Relaxed structures from a DFT study of Mn substituting for Cu at the Σ5 (310)[001] symmetric tilt grain boundary in fcc Cu; one Mn atom per 0.20 nm² of boundary, pulled along its normal at 0 K with the lateral lattice held, 40-site bicrystal 3.6 Å across at its narrowest with boundaries 12 Å apart

They can include metastable forms, forms that only their symmetry keeps from distorting, and reference structures, such as a clean host or a free molecule. Many lattices were held, and may come from another functional. Learned potentials proposed many of the starting structures, and made any amorphous part.

A periodic cell (38 Cu and 2 Mn atoms, net moment 8.9 μB), relaxed in r2SCAN with the lattice held, which leaves a tensile stress of 0.1 GPa along z:
40
Lattice="3.5828 0 0 0 5.6649 0 0 0 23.3143" pbc="T T T"
Cu 0.893 0.984 0.007
Mn 2.683 4.729 0.01
Cu 0.892 3.138 1.182
Cu 2.684 1.432 1.6
Cu 0.893 5.394 2.119
Cu 2.683 3.721 2.748
Cu 0.892 1.975 3.328
Cu 2.684 0.296 3.854
Cu 0.892 4.265 4.414
Cu 2.683 2.553 5
Cu 0.893 0.846 5.564
Cu 2.684 4.819 6.107
Cu 0.892 3.112 6.672
Cu 2.684 1.4 7.257
Cu 0.892 5.369 7.816
Cu 2.684 3.69 8.343
Cu 0.893 1.944 8.923
Cu 2.684 0.271 9.552
Cu 0.893 4.233 10.071
Cu 2.685 2.526 10.489
Mn 0.894 0.937 11.668
Cu 2.686 4.683 11.664
Cu 2.686 2.528 12.84
Cu 0.894 4.234 13.258
Cu 2.684 0.273 13.777
Cu 0.894 1.946 14.406
Cu 2.684 3.692 14.986
Cu 0.893 5.37 15.512
Cu 2.684 1.401 16.072
Cu 0.893 3.114 16.658
Cu 2.684 4.82 17.223
Cu 0.892 0.847 17.764
Cu 2.684 2.553 18.33
Cu 0.893 4.266 18.914
Cu 2.684 0.297 19.475
Cu 0.893 1.976 20.001
Cu 2.684 3.722 20.581
Cu 0.893 5.395 21.209
Cu 2.684 1.433 21.729
Cu 0.893 3.14 22.146

A periodic cell (38 Cu and 2 Mn atoms, net moment 8.9 μB), relaxed in r2SCAN with the lattice held, which leaves a tensile stress of 5.2 GPa along z:
40
Lattice="3.5828 0 0 0 5.6649 0 0 0 24.0137" pbc="T T T"
Cu 0.893 0.934 0.008
Mn 2.685 4.678 0.006
Cu 0.893 3.086 1.213
Cu 2.684 1.375 1.668
Cu 0.893 5.35 2.19
Cu 2.684 3.678 2.838
Cu 0.893 1.947 3.428
Cu 2.684 0.269 3.979
Cu 0.893 4.245 4.553
Cu 2.684 2.542 5.151
Cu 0.893 0.843 5.728
Cu 2.684 4.819 6.295
Cu 0.893 3.12 6.872
Cu 2.684 1.416 7.47
Cu 0.893 5.393 8.043
Cu 2.684 3.715 8.595
Cu 0.893 1.983 9.185
Cu 2.684 0.311 9.833
Cu 0.893 4.286 10.354
Cu 2.685 2.576 10.809
Mn 0.894 0.985 12.012
Cu 2.685 4.728 12.015
Cu 2.685 2.575 13.22
Cu 0.893 4.286 13.675
Cu 2.685 0.311 14.197
Cu 0.893 1.983 14.845
Cu 2.685 3.714 15.435
Cu 0.893 5.393 15.986
Cu 2.685 1.416 16.56
Cu 0.893 3.12 17.158
Cu 2.685 4.819 17.735
Cu 0.893 0.843 18.301
Cu 2.685 2.542 18.879
Cu 0.893 4.245 19.477
Cu 2.685 0.269 20.05
Cu 0.893 1.947 20.602
Cu 2.685 3.679 21.192
Cu 0.893 5.351 21.839
Cu 2.685 1.376 22.361
Cu 0.894 3.086 22.816

A periodic cell (38 Cu and 2 Mn atoms, net moment 9 μB), relaxed in r2SCAN with the lattice held, which leaves a tensile stress of 9.4 GPa along z:
40
Lattice="3.5828 0 0 0 5.6649 0 0 0 24.7131" pbc="T T T"
Cu 0.896 0.908 0.006
Mn 2.687 4.645 0.003
Cu 0.896 3.053 1.244
Cu 2.687 1.339 1.736
Cu 0.896 5.323 2.257
Cu 2.687 3.651 2.928
Cu 0.895 1.932 3.526
Cu 2.687 0.253 4.101
Cu 0.895 4.236 4.688
Cu 2.687 2.539 5.3
Cu 0.895 0.847 5.89
Cu 2.687 4.827 6.478
Cu 0.896 3.134 7.068
Cu 2.687 1.437 7.68
Cu 0.896 5.42 8.267
Cu 2.687 3.741 8.842
Cu 0.896 2.023 9.44
Cu 2.687 0.35 10.11
Cu 0.896 4.335 10.632
Cu 2.687 2.621 11.123
Mn 0.896 1.027 12.359
Cu 2.687 4.765 12.363
Cu 2.688 2.62 13.601
Cu 0.896 4.334 14.093
Cu 2.688 0.35 14.614
Cu 0.896 2.022 15.284
Cu 2.688 3.741 15.882
Cu 0.897 5.42 16.457
Cu 2.688 1.437 17.044
Cu 0.897 3.134 17.656
Cu 2.688 4.826 18.246
Cu 0.896 0.847 18.835
Cu 2.688 2.539 19.425
Cu 0.896 4.236 20.036
Cu 2.688 0.253 20.624
Cu 0.896 1.932 21.198
Cu 2.688 3.651 21.797
Cu 0.896 5.323 22.466
Cu 2.688 1.338 22.989
Cu 0.896 3.052 23.479

A periodic cell (38 Cu and 2 Mn atoms, net moment 9 μB), relaxed in r2SCAN with the lattice held, which leaves a tensile stress of 13.0 GPa along z:
40
Lattice="3.5828 0 0 0 5.6649 0 0 0 25.4126" pbc="T T T"
Cu 0.897 0.907 0.004
Mn 2.688 4.637 0.002
Cu 0.896 3.042 1.28
Cu 2.688 1.323 1.803
Cu 0.897 5.314 2.329
Cu 2.688 3.638 3.021
Cu 0.896 1.927 3.625
Cu 2.688 0.247 4.221
Cu 0.897 4.232 4.825
Cu 2.688 2.538 5.447
Cu 0.896 0.849 6.05
Cu 2.688 4.83 6.66
Cu 0.896 3.14 7.263
Cu 2.688 1.446 7.886
Cu 0.896 5.43 8.489
Cu 2.688 3.75 9.086
Cu 0.897 2.038 9.689
Cu 2.688 0.362 10.382
Cu 0.897 4.352 10.908
Cu 2.688 2.632 11.431
Mn 0.897 1.034 12.707
Cu 2.689 4.764 12.708
Cu 2.689 2.632 13.985
Cu 0.898 4.351 14.508
Cu 2.689 0.361 15.033
Cu 0.898 2.037 15.727
Cu 2.689 3.749 16.331
Cu 0.898 5.428 16.928
Cu 2.69 1.443 17.531
Cu 0.898 3.137 18.154
Cu 2.69 4.827 18.757
Cu 0.898 0.845 19.368
Cu 2.69 2.535 19.971
Cu 0.898 4.229 20.594
Cu 2.69 0.244 21.197
Cu 0.898 1.923 21.794
Cu 2.689 3.635 22.398
Cu 0.898 5.311 23.091
Cu 2.689 1.321 23.617
Cu 0.898 3.039 24.139

A periodic cell (38 Cu and 2 Mn atoms, net moment 9 μB), relaxed in r2SCAN with the lattice held, which leaves a tensile stress of 16.2 GPa along z:
40
Lattice="3.5828 0 0 0 5.6649 0 0 0 26.112" pbc="T T T"
Cu 0.901 0.919 0.001
Cu 0.901 3.038 1.322
Cu 2.692 1.314 1.87
Cu 0.901 5.307 2.408
Cu 2.692 3.626 3.121
Cu 0.901 1.92 3.729
Cu 2.693 0.24 4.345
Cu 0.902 4.224 4.965
Cu 2.693 2.532 5.599
Cu 0.901 0.843 6.216
Cu 2.693 4.825 6.843
Cu 0.901 3.136 7.459
Cu 2.692 1.445 8.095
Cu 0.9 5.429 8.714
Cu 2.692 3.749 9.331
Cu 0.9 2.043 9.937
Cu 2.692 0.362 10.65
Cu 0.9 4.354 11.189
Cu 2.691 2.63 11.739
Mn 0.898 1.036 13.074
Cu 2.691 4.751 13.057
Cu 2.691 2.637 14.383
Cu 0.9 4.36 14.928
Cu 2.691 0.365 15.465
Cu 0.9 2.045 16.178
Cu 2.691 3.752 16.787
Cu 0.901 5.432 17.403
Cu 2.692 1.448 18.022
Cu 0.901 3.14 18.656
Cu 2.692 4.828 19.272
Cu 0.901 0.846 19.899
Cu 2.692 2.534 20.515
Cu 0.901 4.226 21.15
Cu 2.692 0.241 21.769
Cu 0.901 1.921 22.384
Cu 2.692 3.628 22.993
Cu 0.901 5.308 23.706
Cu 2.693 1.314 24.243
Cu 0.901 3.037 24.79
Mn 2.691 4.634 26.109

A periodic cell (38 Cu and 2 Mn atoms, net moment 9 μB), relaxed in r2SCAN with the lattice held, which leaves a tensile stress of 18.4 GPa along z:
40
Lattice="3.5828 0 0 0 5.6649 0 0 0 26.8114" pbc="T T T"
Cu 0.902 0.954 -0.001
Cu 0.895 3.051 1.377
Cu 2.685 1.321 1.94
Cu 0.892 5.315 2.5
Cu 2.682 3.629 3.226
Cu 0.889 1.925 3.836
Cu 2.679 0.245 4.469
Cu 0.887 4.226 5.104
Cu 2.678 2.534 5.75
Cu 0.886 0.845 6.379
Cu 2.678 4.825 7.023
Cu 0.886 3.136 7.652
Cu 2.678 1.443 8.298
Cu 0.887 5.425 8.933
Cu 2.679 3.744 9.567
Cu 0.889 2.04 10.176
Cu 2.681 0.353 10.902
Cu 0.891 4.347 11.462
Cu 2.684 2.616 12.028
Mn 0.898 1.027 13.426
Cu 2.691 4.716 13.401
Cu 2.698 2.626 14.786
Cu 0.908 4.354 15.346
Cu 2.701 0.359 15.904
Cu 0.911 2.044 16.632
Cu 2.703 3.748 17.243
Cu 0.913 5.428 17.876
Cu 2.705 1.446 18.51
Cu 0.914 3.137 19.156
Cu 2.706 4.826 19.786
Cu 0.914 0.846 20.429
Cu 2.705 2.535 21.059
Cu 0.914 4.227 21.704
Cu 2.705 0.245 22.338
Cu 0.913 1.925 22.972
Cu 2.703 3.629 23.582
Cu 0.911 5.315 24.31
Cu 2.701 1.32 24.868
Cu 0.909 3.049 25.43
Mn 2.692 4.643 26.805

A periodic cell (38 Cu and 2 Mn atoms, net moment 9.1 μB), relaxed in r2SCAN with the lattice held, which leaves a tensile stress of 19.7 GPa along z:
40
Lattice="3.5828 0 0 0 5.6649 0 0 0 27.5109" pbc="T T T"
Cu 0.902 1.029 -0.002
Mn 2.691 4.679 0.001
Cu 0.89 3.079 1.47
Cu 2.68 1.337 2.02
Cu 0.886 5.332 2.629
Cu 2.676 3.636 3.353
Cu 0.883 1.934 3.958
Cu 2.674 0.251 4.608
Cu 0.882 4.227 5.257
Cu 2.673 2.533 5.912
Cu 0.881 0.84 6.548
Cu 2.672 4.816 7.209
Cu 0.882 3.124 7.845
Cu 2.674 1.429 8.5
Cu 0.883 5.404 9.15
Cu 2.676 3.721 9.8
Cu 0.886 2.02 10.403
Cu 2.679 0.322 11.122
Cu 0.89 4.315 11.734
Cu 2.683 2.571 12.294
Cu 2.693 4.637 13.748
Mn 0.899 0.988 13.812
Cu 2.703 2.598 15.232
Cu 0.914 4.335 15.776
Cu 2.708 0.338 16.379
Cu 0.917 2.033 17.108
Cu 2.71 3.736 17.716
Cu 0.92 5.417 18.364
Cu 2.711 1.441 19.012
Cu 0.921 3.134 19.667
Cu 2.712 4.826 20.303
Cu 0.921 0.849 20.964
Cu 2.712 2.54 21.6
Cu 0.921 4.234 22.254
Cu 2.712 0.257 22.904
Cu 0.919 1.939 23.553
Cu 2.71 3.641 24.159
Cu 0.918 5.337 24.883
Cu 2.707 1.342 25.49
Cu 0.913 3.082 26.042

A periodic cell (38 Cu and 2 Mn atoms, net moment 8.2 μB), relaxed in PBEsol with the lattice held, which leaves a tensile stress of 0.6 GPa along z:
40
Lattice="3.5692 0 0 0 5.6434 0 0 0 23.2259" pbc="T T T"
Cu 0.894 0.942 -0.001
Mn 2.678 4.69 -0.001
Cu 0.894 3.117 1.16
Cu 2.678 1.411 1.573
Cu 0.894 5.358 2.097
Cu 2.678 3.697 2.717
Cu 0.893 1.958 3.3
Cu 2.678 0.286 3.827
Cu 0.893 4.24 4.387
Cu 2.678 2.538 4.969
Cu 0.893 0.839 5.534
Cu 2.678 4.797 6.078
Cu 0.893 3.097 6.641
Cu 2.678 1.395 7.224
Cu 0.893 5.349 7.784
Cu 2.678 3.678 8.311
Cu 0.893 1.939 8.893
Cu 2.678 0.278 9.514
Cu 0.893 4.224 10.038
Cu 2.678 2.518 10.452
Mn 0.894 0.947 11.615
Cu 2.678 4.695 11.611
Cu 2.679 2.52 12.773
Cu 0.894 4.226 13.186
Cu 2.679 0.279 13.709
Cu 0.894 1.94 14.331
Cu 2.679 3.68 14.914
Cu 0.894 5.351 15.44
Cu 2.679 1.397 16
Cu 0.894 3.099 16.583
Cu 2.679 4.798 17.147
Cu 0.894 0.84 17.69
Cu 2.679 2.54 18.254
Cu 0.894 4.242 18.837
Cu 2.679 0.288 19.397
Cu 0.894 1.959 19.924
Cu 2.678 3.698 20.506
Cu 0.894 5.359 21.127
Cu 2.678 1.413 21.652
Cu 0.893 3.119 22.064

A periodic cell (38 Cu and 2 Mn atoms, net moment 8.4 μB), relaxed in PBEsol with the lattice held, which leaves a tensile stress of 5.9 GPa along z:
40
Lattice="3.5692 0 0 0 5.6434 0 0 0 23.9227" pbc="T T T"
Cu 0.886 0.9 0
Mn 2.67 4.648 0.002
Cu 0.885 3.074 1.189
Cu 2.67 1.364 1.64
Cu 0.885 5.323 2.166
Cu 2.67 3.661 2.807
Cu 0.885 1.937 3.399
Cu 2.67 0.264 3.951
Cu 0.885 4.226 4.525
Cu 2.67 2.531 5.12
Cu 0.885 0.839 5.697
Cu 2.67 4.8 6.265
Cu 0.885 3.108 6.842
Cu 2.67 1.413 7.437
Cu 0.885 5.375 8.011
Cu 2.67 3.702 8.563
Cu 0.886 1.979 9.155
Cu 2.67 0.316 9.795
Cu 0.885 4.275 10.321
Cu 2.67 2.565 10.773
Mn 0.885 0.992 11.964
Cu 2.67 4.74 11.961
Cu 2.67 2.566 13.151
Cu 0.885 4.276 13.602
Cu 2.67 0.317 14.127
Cu 0.885 1.979 14.768
Cu 2.67 3.703 15.361
Cu 0.885 5.376 15.912
Cu 2.67 1.414 16.486
Cu 0.885 3.109 17.082
Cu 2.67 4.801 17.658
Cu 0.885 0.84 18.226
Cu 2.67 2.532 18.803
Cu 0.885 4.227 19.398
Cu 2.67 0.265 19.972
Cu 0.885 1.938 20.525
Cu 2.67 3.661 21.116
Cu 0.885 5.324 21.757
Cu 2.67 1.365 22.283
Cu 0.885 3.075 22.735

A periodic cell (38 Cu and 2 Mn atoms, net moment 8.5 μB), relaxed in PBEsol with the lattice held, which leaves a tensile stress of 10.3 GPa along z:
40
Lattice="3.5692 0 0 0 5.6434 0 0 0 24.6194" pbc="T T T"
Cu 0.884 0.87 0.002
Mn 2.669 4.616 0
Cu 0.885 3.04 1.221
Cu 2.669 1.325 1.709
Cu 0.885 5.293 2.236
Cu 2.669 3.629 2.9
Cu 0.885 1.917 3.499
Cu 2.669 0.243 4.075
Cu 0.885 4.211 4.663
Cu 2.67 2.521 5.272
Cu 0.885 0.835 5.862
Cu 2.67 4.798 6.453
Cu 0.885 3.112 7.042
Cu 2.67 1.423 7.651
Cu 0.885 5.389 8.239
Cu 2.669 3.716 8.814
Cu 0.885 2.004 9.414
Cu 2.67 0.34 10.078
Cu 0.885 4.308 10.604
Cu 2.669 2.593 11.092
Mn 0.885 1.017 12.307
Cu 2.67 4.764 12.312
Cu 2.669 2.593 13.53
Cu 0.884 4.308 14.019
Cu 2.668 0.34 14.546
Cu 0.884 2.004 15.21
Cu 2.668 3.715 15.809
Cu 0.884 5.39 16.384
Cu 2.668 1.423 16.973
Cu 0.883 3.112 17.581
Cu 2.668 4.799 18.171
Cu 0.884 0.834 18.762
Cu 2.669 2.521 19.351
Cu 0.884 4.21 19.96
Cu 2.668 0.244 20.548
Cu 0.883 1.917 21.124
Cu 2.668 3.629 21.723
Cu 0.884 5.293 22.388
Cu 2.669 1.325 22.914
Cu 0.883 3.04 23.401

A periodic cell (38 Cu and 2 Mn atoms, net moment 8.6 μB), relaxed in PBEsol with the lattice held, which leaves a tensile stress of 14.0 GPa along z:
40
Lattice="3.5692 0 0 0 5.6434 0 0 0 25.3162" pbc="T T T"
Cu 0.884 0.861 -0.002
Mn 2.669 4.603 0.001
Cu 0.884 3.025 1.251
Cu 2.668 1.305 1.773
Cu 0.884 5.279 2.304
Cu 2.669 3.611 2.99
Cu 0.884 1.907 3.596
Cu 2.668 0.232 4.192
Cu 0.883 4.201 4.798
Cu 2.668 2.514 5.419
Cu 0.884 0.831 6.022
Cu 2.668 4.797 6.634
Cu 0.883 3.112 7.237
Cu 2.669 1.426 7.859
Cu 0.884 5.395 8.463
Cu 2.668 3.721 9.059
Cu 0.883 2.016 9.666
Cu 2.667 0.348 10.353
Cu 0.883 4.322 10.882
Cu 2.668 2.603 11.404
Mn 0.883 1.023 12.651
Cu 2.668 4.765 12.659
Cu 2.668 2.599 13.909
Cu 0.884 4.319 14.432
Cu 2.668 0.347 14.962
Cu 0.883 2.014 15.649
Cu 2.668 3.718 16.254
Cu 0.883 5.393 16.851
Cu 2.668 1.425 17.456
Cu 0.884 3.11 18.078
Cu 2.668 4.794 18.68
Cu 0.884 0.828 19.292
Cu 2.668 2.513 19.895
Cu 0.883 4.199 20.516
Cu 2.668 0.23 21.121
Cu 0.884 1.905 21.718
Cu 2.669 3.61 22.323
Cu 0.884 5.278 23.009
Cu 2.668 1.305 23.54
Cu 0.884 3.025 24.063

A periodic cell (38 Cu and 2 Mn atoms, net moment 8.7 μB), relaxed in PBEsol with the lattice held, which leaves a tensile stress of 17.2 GPa along z:
40
Lattice="3.5692 0 0 0 5.6434 0 0 0 26.013" pbc="T T T"
Mn 2.671 4.614 -0.001
Cu 0.886 3.033 1.286
Cu 2.671 1.309 1.837
Cu 0.887 5.284 2.373
Cu 2.671 3.611 3.085
Cu 0.886 1.91 3.696
Cu 2.671 0.234 4.311
Cu 0.887 4.201 4.935
Cu 2.671 2.515 5.568
Cu 0.887 0.831 6.185
Cu 2.671 4.797 6.815
Cu 0.886 3.112 7.431
Cu 2.671 1.426 8.065
Cu 0.886 5.392 8.688
Cu 2.671 3.717 9.303
Cu 0.887 2.016 9.915
Cu 2.671 0.343 10.626
Cu 0.886 4.318 11.163
Cu 2.671 2.593 11.715
Mn 0.887 1.013 12.999
Cu 2.671 4.746 13.003
Cu 2.67 2.592 14.292
Cu 0.886 4.318 14.842
Cu 2.671 0.343 15.382
Cu 0.886 2.017 16.092
Cu 2.67 3.718 16.702
Cu 0.885 5.394 17.318
Cu 2.67 1.427 17.941
Cu 0.886 3.113 18.574
Cu 2.671 4.797 19.191
Cu 0.886 0.832 19.822
Cu 2.671 2.517 20.438
Cu 0.886 4.202 21.072
Cu 2.67 0.236 21.694
Cu 0.887 1.911 22.31
Cu 2.671 3.612 22.92
Cu 0.887 5.285 23.631
Cu 2.671 1.31 24.168
Cu 0.886 3.035 24.721
Cu 0.887 0.881 26.009

A periodic cell (38 Cu and 2 Mn atoms, net moment 8.6 μB), relaxed in PBEsol with the lattice held, which leaves a tensile stress of 19.5 GPa along z:
40
Lattice="3.5692 0 0 0 5.6434 0 0 0 26.7098" pbc="T T T"
Mn 2.672 4.633 0.002
Cu 0.887 3.05 1.323
Cu 2.672 1.32 1.896
Cu 0.887 5.294 2.452
Cu 2.671 3.615 3.18
Cu 0.886 1.915 3.793
Cu 2.671 0.238 4.43
Cu 0.886 4.2 5.069
Cu 2.671 2.514 5.716
Cu 0.887 0.827 6.345
Cu 2.672 4.79 6.993
Cu 0.886 3.104 7.625
Cu 2.671 1.416 8.268
Cu 0.886 5.379 8.911
Cu 2.671 3.7 9.545
Cu 0.887 2.002 10.158
Cu 2.671 0.323 10.888
Cu 0.887 4.297 11.439
Cu 2.672 2.567 12.018
Cu 2.671 4.71 13.346
Mn 0.887 0.991 13.354
Cu 2.671 2.572 14.678
Cu 0.887 4.301 15.254
Cu 2.671 0.327 15.804
Cu 0.887 2.007 16.535
Cu 2.672 3.707 17.15
Cu 0.887 5.384 17.784
Cu 2.67 1.42 18.425
Cu 0.887 3.107 19.07
Cu 2.671 4.795 19.7
Cu 0.886 0.833 20.349
Cu 2.672 2.519 20.979
Cu 0.886 4.205 21.625
Cu 2.67 0.242 22.265
Cu 0.887 1.921 22.9
Cu 2.671 3.62 23.514
Cu 0.887 5.3 24.241
Cu 2.672 1.325 24.796
Cu 0.888 3.056 25.374
Cu 0.887 0.914 26.7

A periodic cell (38 Cu and 2 Mn atoms, net moment 8.7 μB), relaxed in PBEsol with the lattice held, which leaves a tensile stress of 20.6 GPa along z:
40
Lattice="3.5692 0 0 0 5.6434 0 0 0 27.4065" pbc="T T T"
Mn 2.67 4.616 0.361
Cu 0.885 2.946 1.416
Cu 2.669 1.236 1.976
Cu 0.884 5.214 2.56
Cu 2.669 3.535 3.28
Cu 0.885 1.834 3.914
Cu 2.669 0.156 4.559
Cu 0.884 4.115 5.207
Cu 2.669 2.429 5.86
Cu 0.884 0.739 6.5
Cu 2.669 4.698 7.16
Cu 0.884 3.013 7.8
Cu 2.669 1.325 8.451
Cu 0.884 5.283 9.101
Cu 2.668 3.598 9.76
Cu 0.884 1.913 10.363
Cu 2.669 0.222 11.045
Cu 0.884 4.178 11.669
Cu 2.668 2.433 12.351
Cu 2.668 4.698 13.605
Mn 0.884 1.006 14.058
Cu 2.669 2.673 15.117
Cu 0.883 4.382 15.676
Cu 2.669 0.403 16.255
Cu 0.884 2.082 16.98
Cu 2.669 3.785 17.612
Cu 0.884 5.462 18.259
Cu 2.669 1.504 18.907
Cu 0.884 3.191 19.559
Cu 2.668 4.881 20.198
Cu 0.884 0.922 20.859
Cu 2.668 2.608 21.499
Cu 0.884 4.296 22.15
Cu 2.668 0.338 22.801
Cu 0.884 2.024 23.459
Cu 2.668 3.709 24.063
Cu 0.884 5.401 24.742
Cu 2.668 1.445 25.368
Cu 0.884 3.191 26.051
Cu 0.885 0.924 27.304

A periodic cell (38 Cu and 2 Mn atoms, net moment 8.7 μB), relaxed in PBEsol with the lattice held, which leaves a tensile stress of 20.9 GPa along z:
40
Lattice="3.5692 0 0 0 5.6434 0 0 0 27.7549" pbc="T T T"
Mn 2.669 4.616 0.462
Cu 0.885 2.923 1.47
Cu 2.67 1.218 2.035
Cu 0.885 5.194 2.632
Cu 2.668 3.514 3.342
Cu 0.885 1.814 3.981
Cu 2.67 0.135 4.631
Cu 0.886 4.093 5.278
Cu 2.671 2.406 5.935
Cu 0.886 0.715 6.579
Cu 2.67 4.672 7.24
Cu 0.885 2.987 7.884
Cu 2.67 1.299 8.538
Cu 0.886 5.255 9.19
Cu 2.669 3.569 9.853
Cu 0.885 1.887 10.458
Cu 2.671 0.19 11.116
Cu 0.885 4.142 11.771
Cu 2.67 2.397 12.484
Cu 2.668 4.69 13.747
Mn 0.883 1.017 14.338
Cu 2.667 2.708 15.343
Cu 0.882 4.414 15.91
Cu 2.666 0.438 16.507
Cu 0.881 2.117 17.216
Cu 2.666 3.818 17.855
Cu 0.882 5.496 18.506
Cu 2.667 1.539 19.154
Cu 0.882 3.225 19.81
Cu 2.667 4.915 20.452
Cu 0.883 0.957 21.116
Cu 2.668 2.642 21.759
Cu 0.883 4.331 22.413
Cu 2.666 0.375 23.064
Cu 0.881 2.062 23.73
Cu 2.666 3.744 24.333
Cu 0.883 5.439 24.992
Cu 2.669 1.487 25.648
Cu 0.886 3.233 26.362
Cu 0.886 0.944 27.627

A periodic cell (38 Cu and 2 Mn atoms, net moment 8.7 μB), relaxed in PBEsol with the lattice held, which leaves a tensile stress of 21.0 GPa along z:
40
Lattice="3.5692 0 0 0 5.6434 0 0 0 27.9291" pbc="T T T"
Mn 2.671 4.621 0.483
Cu 0.885 2.921 1.484
Cu 2.67 1.217 2.052
Cu 0.885 5.189 2.655
Cu 2.669 3.511 3.361
Cu 0.885 1.81 3.999
Cu 2.67 0.131 4.654
Cu 0.884 4.087 5.304
Cu 2.67 2.401 5.96
Cu 0.885 0.71 6.604
Cu 2.669 4.668 7.265
Cu 0.885 2.982 7.913
Cu 2.669 1.293 8.565
Cu 0.884 5.248 9.218
Cu 2.669 3.561 9.886
Cu 0.884 1.881 10.488
Cu 2.669 0.183 11.14
Cu 0.886 4.131 11.808
Cu 2.669 2.39 12.525
Cu 2.67 4.674 13.818
Mn 0.886 1.022 14.478
Cu 2.67 2.727 15.474
Cu 0.886 4.43 16.041
Cu 2.671 0.458 16.649
Cu 0.886 2.135 17.353
Cu 2.671 3.837 17.992
Cu 0.885 5.515 18.644
Cu 2.67 1.56 19.295
Cu 0.885 3.244 19.951
Cu 2.67 4.935 20.594
Cu 0.885 0.977 21.257
Cu 2.67 2.664 21.904
Cu 0.885 4.352 22.557
Cu 2.671 0.397 23.21
Cu 0.886 2.083 23.876
Cu 2.67 3.765 24.48
Cu 0.886 5.46 25.135
Cu 2.671 1.511 25.794
Cu 0.887 3.253 26.516
Cu 0.887 0.958 27.782

A periodic cell (38 Cu and 2 Mn atoms, net moment 8.6 μB), relaxed in RPBE with the lattice held, which leaves a tensile stress of 0.5 GPa along z:
40
Lattice="3.6801 0 0 0 5.8187 0 0 0 23.9472" pbc="T T T"
Cu 0.917 0.978 0.002
Mn 2.757 4.842 0.004
Cu 0.918 3.213 1.202
Cu 2.758 1.454 1.631
Cu 0.918 5.524 2.165
Cu 2.758 3.81 2.809
Cu 0.917 2.017 3.408
Cu 2.758 0.293 3.953
Cu 0.918 4.371 4.527
Cu 2.757 2.615 5.128
Cu 0.918 0.864 5.709
Cu 2.758 4.944 6.27
Cu 0.917 3.193 6.85
Cu 2.758 1.437 7.451
Cu 0.918 5.515 8.026
Cu 2.757 3.792 8.571
Cu 0.917 1.999 9.169
Cu 2.758 0.284 9.813
Cu 0.917 4.354 10.347
Cu 2.758 2.595 10.776
Mn 0.917 0.966 11.974
Cu 2.757 4.83 11.976
Cu 2.757 2.594 13.176
Cu 0.917 4.353 13.604
Cu 2.757 0.284 14.139
Cu 0.917 1.998 14.783
Cu 2.757 3.791 15.381
Cu 0.917 5.515 15.926
Cu 2.757 1.437 16.501
Cu 0.917 3.193 17.102
Cu 2.757 4.944 17.682
Cu 0.917 0.864 18.243
Cu 2.757 2.615 18.823
Cu 0.917 4.371 19.425
Cu 2.757 0.293 19.999
Cu 0.917 2.017 20.544
Cu 2.757 3.81 21.142
Cu 0.917 5.525 21.786
Cu 2.758 1.455 22.321
Cu 0.917 3.214 22.75

A periodic cell (38 Cu and 2 Mn atoms, net moment 8.7 μB), relaxed in RPBE with the lattice held, which leaves a tensile stress of 4.5 GPa along z:
40
Lattice="3.6801 0 0 0 5.8187 0 0 0 24.6656" pbc="T T T"
Cu 0.915 0.937 0.002
Mn 2.755 4.801 0.003
Cu 0.915 3.171 1.232
Cu 2.755 1.406 1.7
Cu 0.915 5.489 2.235
Cu 2.755 3.773 2.902
Cu 0.915 1.996 3.509
Cu 2.755 0.271 4.079
Cu 0.915 4.356 4.669
Cu 2.755 2.608 5.283
Cu 0.915 0.865 5.876
Cu 2.755 4.947 6.462
Cu 0.916 3.203 7.055
Cu 2.755 1.455 7.669
Cu 0.915 5.54 8.259
Cu 2.756 3.815 8.829
Cu 0.915 2.038 9.437
Cu 2.755 0.322 10.102
Cu 0.915 4.405 10.637
Cu 2.755 2.64 11.107
Mn 0.915 1.013 12.338
Cu 2.755 4.876 12.335
Cu 2.755 2.643 13.565
Cu 0.915 4.406 14.033
Cu 2.755 0.323 14.568
Cu 0.915 2.039 15.234
Cu 2.755 3.816 15.842
Cu 0.915 5.541 16.412
Cu 2.755 1.456 17.001
Cu 0.915 3.204 17.615
Cu 2.755 4.948 18.209
Cu 0.915 0.865 18.794
Cu 2.755 2.609 19.387
Cu 0.915 4.357 20.002
Cu 2.755 0.271 20.591
Cu 0.915 1.997 21.162
Cu 2.755 3.774 21.769
Cu 0.915 5.49 22.435
Cu 2.755 1.407 22.971
Cu 0.915 3.172 23.439

A periodic cell (38 Cu and 2 Mn atoms, net moment 8.7 μB), relaxed in RPBE with the lattice held, which leaves a tensile stress of 7.7 GPa along z:
40
Lattice="3.6801 0 0 0 5.8187 0 0 0 25.384" pbc="T T T"
Cu 0.919 0.912 0
Cu 0.919 3.143 1.259
Cu 2.759 1.373 1.767
Cu 0.919 5.464 2.303
Cu 2.759 3.747 2.992
Cu 0.919 1.981 3.607
Cu 2.759 0.255 4.202
Cu 0.919 4.345 4.807
Cu 2.759 2.601 5.434
Cu 0.919 0.863 6.041
Cu 2.76 4.948 6.65
Cu 0.919 3.209 7.257
Cu 2.759 1.466 7.884
Cu 0.919 5.556 8.489
Cu 2.759 3.83 9.083
Cu 0.919 2.063 9.699
Cu 2.759 0.346 10.389
Cu 0.919 4.438 10.924
Cu 2.759 2.669 11.431
Mn 0.919 1.036 12.688
Cu 2.759 4.897 12.692
Cu 2.759 2.667 13.951
Cu 0.919 4.437 14.458
Cu 2.759 0.345 14.994
Cu 0.919 2.062 15.683
Cu 2.759 3.828 16.299
Cu 0.919 5.554 16.893
Cu 2.759 1.465 17.499
Cu 0.919 3.207 18.126
Cu 2.759 4.946 18.733
Cu 0.919 0.861 19.342
Cu 2.759 2.599 19.949
Cu 0.919 4.343 20.576
Cu 2.759 0.253 21.181
Cu 0.919 1.978 21.775
Cu 2.759 3.745 22.391
Cu 0.919 5.462 23.082
Cu 2.76 1.37 23.616
Cu 0.919 3.139 24.122
Mn 2.759 4.773 25.376
